A metal with a share of the trapped electrons at interstitial H (charge -1; with two electrons trapped on metals) in amorphous InGaZnO4 of low density (5.24 g/cm³) was studied in HSE06 ΔSCF on r2SCAN geometries (remark: not checked against measurements; a learned potential made the glass; without the cell's charged background, about 0.2 eV higher per unit of positive charge; most sites include a lasting rearrangement of the glass; most sites are probably less stable than at charge +1), where its core-level Ga 2p binding-energy shift (relative to its element's mean in the defect-free film, mean over 10 sites where that is Ga) equals -0.39 eV, its core-level Ga 2p binding-energy shift (relative to its element's mean in the defect-free film, lowest of 10 sites where that is Ga) equals -0.77 eV and its core-level Ga 2p binding-energy shift (relative to its element's mean in the defect-free film, highest of 10 sites where that is Ga) equals -0.16 eV.